Simulation summary

single Ta adatom at a close-packed step of W(110)
functional: r²SCAN+rVV10
remark: the slab's magnetism may be an artefact
minimum W distance at the step's foot: 2.51 Å
QTAIM charge at the foot of the step: 0.38 e
absolute value of the Hirshfeld magnetic moment at the step's foot: 0.00 μB